Computed values

Within r2SCAN+rVV10, triclinic C₇H₁₀B₂O₅ in P-1, No. 2 is found to have a m_h* (∥ a) of 1.1 mₑ and a hole effective mass at 11° from the c axis of 19 mₑ.